At the DFT-r2SCAN level, antifluorite K2O (Fm-3m) shows a K0 of 32 GPa.

According to DFT-r2SCAN, Hf2N2O (Iba2, No. 45) has an atomic volume of 12.7 A^3/atom.

At the PBE segregation energy in McLean's isotherm level, a polycrystal of Ag + 0.14% Cu with 40 nm grains separated by Σ5(310) boundaries shows a solute concentration within the grains of 0.098 at%.

According to RPBE, the (011) face of LaZn2 (Imma, No. 74) has an energy of hydrogen adsorption with the revised Perdew–Burke–Ernzerhof (RPBE) functional of -0.48 eV.